Simulation summary

At the PBEsol level, WAgCu (space group I4mm) shows a C13 of 164.2 GPa, a C33 of 222.8 GPa, a C44 of 105.3 GPa, a Poisson's ratio ν_H in the Hill approximation of 0.346, a longitudinal acoustic velocity (polycrystalline average) of 4.583 km/s and a polycrystalline transverse sound velocity of 2.226 km/s.
At the HSE06 level, Ir substituting for Pt (next to 6 Al, 2 Ni and 4 Pt) in Pt3NiAl2 (space group C2/m) (1 in 18) shows an average DOS within approximately ±0.4 eV of the Fermi level of 0.288 states/eV per atom.
At the r²SCAN+SOC level, BaAg₂Al₂ (space group P4/nmm, No. 129) shows an average DOS within approximately ±0.2 eV of the Fermi level of 0.623 states/eV per atom.
According to BEEF-vdW, the Fe₄ZnGa(110) surface (space group C2/m, No. 12) (t_film = 7.0 Å) has a magnetic moment of 1.55 μB/atom.
At the MACE-MPA-0 (machine-learned potential) level, a neutral cadmium vacancy in a sheet of CdI₂ (36-atom supercell, I-rich conditions) shows an energy of formation of -0.60 eV.
According to optB88-vdW, the In₄SnTe₅(100) surface (space group I4/mmm, No. 139) (t_film = 8.8 Å) has a workfunction of 4.60 eV.
At the optB88-vdW level, antimony substituting for germanium (site 6 of 9) in ordered Ge₀.₅₆₂₅Si₀.₄₃₇₅ (space group P3m1, No. 156) (1 out of 27) (remark: doubtful: it includes the strain energy of another functional's geometry) shows a ΔE_sub of 1.12 eV.
At the r²SCANh level, BaPbZr₂O₆ (space group Cm, No. 8) shows a calculated largest gap near E_F of 4.769 eV and a calculated E_gap (HOMO-LUMO) of 4.769 eV.